Calculated properties

At the DFT-r2SCAN level, AlNb₄ (Fmmm) (+0.75% strain applied along the [001] axis) shows a maximum distance from Nb to its first-shell neighbors of 3.396 angstrom and a mean lateral strain ε_lat of -0.222 %.